| crystal | symmetry | case | experiment | theory | remark | result |
|---|---|---|---|---|---|---|
| trigonal K3Sr2P | P-3m1 | (0001) surface | - | r2SCAN | - | E_surf 0.12 J m⁻² |
| HfNi3 | Pm-3m | - | - | r2SCAN | - | mass per unit volume 11.67 g/cm3; E_hull (compound itself excluded from the hull) 34 meV/atom; cohesive energy (E_coh) 5.55 eV/atom; density of states at the Fermi energy 0.15 per eV per atom |
| triclinic ZnHf2Zr3Ta2O16 | P-1 | - | - | r2SCAN | - | shear elastic modulus 103 GPa; Young modulus 264 GPa |
| monoclinic Gd2MnIrB4 | P21/m | - | - | r2SCAN+rVV10 | - | magnetization M 1.47 μ_B/atom |
| orthorhombic Nb6IrSi | Pmna | (131) surface | - | r2SCAN | - | E_surf 2.48 J m⁻² |
| tetragonal LiCu2AlS4 | I-4 | (116) surface | - | r2SCAN | - | E_surf 0.49 J m⁻² |
| rhombohedral Y3N2 | R-3m | - | - | r2SCAN+rVV10, for the best-conducting or the mean polarisation | - | photon energy at which the interband ε2 reaches 1 for the best-conducting or the mean polarization 0.41 eV |
| Y2Si7O2 | R-3m | - | - | PBEsol | - | mass per unit volume 3.37 g/cm3; E_hull (compound itself excluded from the hull) 46 meV/atom |
| orthorhombic HfZr3O6S2 | Pcca | - | - | r2SCAN | - | theoretical Eg 1.52 eV |
| orthorhombic CH2B3N3 | Pmm2 | - | - | HSE06 | - | theoretical Eg^dir 5.86 eV |
| LiBe3NOF8 | R3 | (3-1-21) surface | - | r2SCAN+D3 | - | E_surf 0.31 J m⁻² |
| 3C-SiC | F-43m | - | smallest direct gap = 6.0 eV (cubic, 300 K), density = 3.22 g/cm³ (β, X-ray density) | HSE06 | - | theoretical Eg^dir 5.72 eV; mass per unit volume 3.24 g/cm3; E_hull (compound itself excluded from the hull) -275 meV/atom |
| rhombohedral KBO2 | R-3c | - | density = 2.3 g/cm³ (298 K) | r2SCAN | - | mass per unit volume 2.40 g/cm3; E_hull (compound itself excluded from the hull) -49 meV/atom; cohesive energy (E_coh) 5.65 eV/atom |
| O1-NiO2 | P-3m1 | wavelength: 589 | - | HSE06 with independent particles, at long wavelengths | - | static refractive index (HSE06, independent-particle approximation) 2.82; static-limit birefringence Δn(0) at the HSE06 independent-particle level 0.565 |
| monoclinic FePO4 | P21/c | - | - | Boltzmann equation in the hybrid HSE06 | without scattering by spins | highest-to-lowest directional ratio of lattice thermal conductivity κl at 300 K obtained by solving the BTE with HSE06 1.36; LTC in the most thermally resistive direction at 300 K from the phonon Boltzmann equation at the HSE06 level 1.53 W/m-K; Tr(κph)/3 at 300 K at the HSE06 level 1.8 W/m-K |
| Mg4MnO5 | I4/mmm | temperature: 300, grain: 20 | - | Boltzmann equation in PET-OMat, on a structure that the potential relaxed and DFT didn't | - | isotropic average of the lattice thermal conductivity κl at 300 K from MLP-based BTE calculations 15.63 W/m-K; highest principal lattice thermal conductivity at 300 K from the Peierls–Boltzmann equation with a machine-learned force field 17.49 W/m-K; LTC in the most thermally resistive direction at 300 K from the phonon Boltzmann equation with MLIP force constants 11.92 W/m-K; lattice thermal conductivity anisotropy ratio κ_max/κ_min at 300 K (BTE, machine-learned potential) 1.47; isotropic average of κl at 300 K in the absence of isotopic disorder (MLFF-based Boltzmann transport calculation) 16.02 W/m-K; avg. phonon linewidth/frequency (300 K, BTE, ML potential) 1.91 % |